With ωB97X-D3(BJ), we obtain for gaseous GeF4(OH2) (name: aquatetrafluorogermanium) a maximum F–Ge–O valence angle of 177 degrees.